Calculated properties

| formula | space group | case | functional | remark | result |
|---|---|---|---|---|---|
| monoclinic Sc2Al3Si2 | C2/m | - | HSE06 | - | N(E) within ~0.4 eV of EF 0.253 states/eV per atom |
| Ag3Cu3P2S8 | P1 | Zn substituting for Cu (site 2 of 3), 1 in 6 | PBEsol | - | substitution energy E_sub 0.4 eV |
| cubic CoAlSi | F-43m | - | r²SCAN | - | lattice parameter a 5.454 Å |
| monoclinic VMoO5(010) surface | Cm | 5.6 Å thick film | HSE06 | doubtful: it includes the strain energy of another functional's geometry | surface energy 0.6 J/m^2 |
| monoclinic Pd4AgO8 | C2/m | S(O) (site 2 of 3), 1 out of 16 | PBEsol | - | N(E) within ~0.4 eV of EF 0.447 states/eV per atom |
| hexagonal TiZnGa(11-20) surface | P-6m2 | 8.4 Å thick film | HSE06 | - | N(E) within ~0.2 eV of EF 0.455 states/eV per atom |
| trigonal ordered Hf0.25Zr0.75Sb0.5P0.5 | P3m1 | Br(P) (next to 3 Hf and 3 Zr), 1 out of 8 | r2SCAN+SOC | - | N(E) within ~0.4 eV of EF 0.294 states/eV per atom |
| tetragonal AuCu3Al2 | I4_1/amd | - | PBEsol | - | lowest optical phonon frequency at Γ (imaginary shown as negative) 60.85 cm^-1 |
| rhombohedral RuTlF6 | R-3m | - | PBEsol | - | K0 18 GPa |
| tetragonal Sr2PdAg3Ga4 | P-4m2 | - | r²SCAN | - | calculated bandgap 0.0 eV |
| tetragonal Pt2Ge | I4/mmm | neutral V(Pt), 24-atom simulation cell, Ge-rich chemical potentials | PBEsol | - | formation energy E_f 0.6 eV |
| monoclinic Ba2ScP2 | C2/c | Se(P), 1 out of 12 | MS0 | - | N(E) within ~0.4 eV of EF 0.615 states/eV per atom |
| tetragonal CeNi9Si2 | I4_1/amd | Co(Ni) (12-fold site), 1 out of 18 | HSE06 | - | substitution energy E_sub 0.9 eV |
| orthorhombic SrCaMnSe3 | Cmcm | neutral V(Se) (6-fold site), 36-site supercell | r²SCAN | not the ground state | total spin magnetic moment of the cell 30 μB; largest local spin magnetic moment μ_spin 4.408 μB |
| VRh3 | Pm-3m | La substituting for V, 1 in 8 | r²SCAN | - | substitution energy E_sub 0.8 eV |
| tetragonal TbNi2P2(100) surface | I4/mmm | 7.7 Å thick film | HSE06 | - | WF 3.9 eV |